Calculated properties

formula & symmetry & system & method & remark & conduction-band effective mass [m0] & experiment \\
\hline
rhombohedral GaAl$_{6}$P$_{7}$ & R3m, no. 160 & - & revPBE & - & 0.35 & - \\
2H-CuGaO$_{2}$ & - & +1% (11$\bar{2}$0) biaxial strain & DFT-LDA & - & 0.47 & - \\
KBiTi2O6 & Fm-3m & at 8 GPa & DFT (PBE) & - & 0.29 & - \\
tetragonal Na$_{4}$SnS$_{4}$ & P$\bar{4}$2$_{1}$c, no. 114 & - & DFT-LDA & - & 0.28 & - \\
monoclinic Zn$_{6}$GaAl$_{3}$O$_{12}$ & Cm, no. 8 & uniaxial strain ∥ [001]: +2%, transverse dimensions constant & DFT (PBE) & - & 0.24 & - \\
cubic perovskite KZnF$_{3}$ & - & ε_[001] = -2.25%, uniaxial & DFT (PBEsol) & - & 0.44 & - \\
monoclinic HfSi$_{2}$O$_{6}$ & C2/c, no. 15 & - & DFT (PBE) & doubtful & 1.07 & - \\
zinc-blende InP & - & - & TASK & - & 0.12 & electron mass 0.08 m_e (zincblende, 298 K) \\